formula & space group & functional & calculated E$_{g}$^dir [eV] \\
\hline
C2N2Se3 & Pnma & rVV10 & 1.678 \\